{"compound": "Mn2Cu3", "space_group": "C2/m", "system": "+2% biaxial strain in the (001) plane", "method": "MACE-MPA-0 (machine-learned potential)", "strain energy per atom [meV atom⁻¹]": 3.581, "average in-plane stress (tensile positive) [GPa]": 1.962}
{"compound": "AsGa2AlN4", "space_group": "Pm", "method": "PBE", "min. optical phonon freq. at Γ (imag. as negative) [cm⁻¹]": 97.38}
{"compound": "Zr2LaNaO6", "space_group": "Pmma", "system": "ordering with Pmma symmetry, 67% of pairs unlike", "method": "MACE-MPA-0 (machine-learned potential)", "atomic volume [A^3/atom]": 13.9}
{"compound": "B1 strontium sulphide", "experimental value": "zone-centre TO phonon 185 cm⁻¹", "method": "LDA", "remark": "without LO-TO splitting", "maximum zone-center phonon frequency (no LO-TO splitting) [cm⁻¹]": 194}
{"compound": "W6Ag", "space_group": "Fmmm", "method": "r²SCAN+rVV10", "computed electronic band gap [eV]": 0.00}
{"compound": "vacancy-ordered double perovskite rubidium hexachlorozirconate", "space_group": "Fm-3m", "method": "PBE", "average ε∞": 2.782, "zero-frequency electronic refractive index (directional average)": 1.668, "birefringence n∥ − n⊥ relative to the optic axis": 0.000}
{"compound": "Hf2N2S", "space_group": "P-3m1", "method": "HSE06@PBE", "computed electronic band gap [eV]": 1.85}
{"compound": "Bi2SeTe2", "space_group": "R3m", "experimental value": "Bi2SeTe2 (R-3m): band gap 0.29 eV (maximum of Bi2Te3-Bi2Se3 alloy series, near this composition)", "method": "PBE+D3(BJ)", "computed electronic band gap [eV]": 0.37}